Calculated properties

K2PbHfTe4 in P2/m, at 1 GPa | DFT-HSE06 | distance from Hf to its farthest first-shell neighbor 2.952 Å | volume change -3.227 %